DFT results

formula  symmetry  functional  result
Li$_{2}$Mg$_{5}$N$_{4}$  I$\bar{4}$2m  DFT (r2SCAN)  crystal density 2.57 g/cm^3; energy relative to competing phases 74 meV atom⁻¹; cohesive energy 3.58 eV atom⁻¹
SrLaSiO$_{3}$N  Pnma  DFT (r2SCAN)  formation energy from the elements -2.88 eV atom⁻¹
Sr$_{3}$GeO  P6$_{3}$/mmc  hybrid DFT (HSE06)  net magnetic moment μ 0.00 μ_B/atom
Ta$_{13}$ZnC$_{14}$  R$\bar{3}$  DFT (r2SCAN)  formation energy from the elements -0.56 eV atom⁻¹